DFT results

Compound	Case	Theory	Remark	Core-level Hf 4f7/2 binding-energy shift (relative to the substrate's own line) [eV]
non-crystalline HfO2 carrying 6.7 OH per nm² of surface	surface Hf atom (bonded to 6 O, and to F of the adsorbate; 3.8 Å below the adsorbate-free surface's top heavy atom) beside intact adsorbed HfF4, adsorbed at an areal density of 0.84/nm²	HSE06 ΔSCF on r2SCAN+rVV10 geometries	its lab check passed, but had no case like this; one small patch, and a learned potential made the glass; less sure for a transition metal in a compound	-0.04